AcH2 (Fm-3m): theory against experiment

Density. Calculations give 7.34 g/cm³ with r2SCAN. In the lab it is 8.35 g/cm³ (fcc).

Lattice constant a. Calculations give 5.919 Å with r2SCAN. Experiment gives 5.67 Å (CaF2 type, composition AcH2+x, x not established, X-ray diffraction).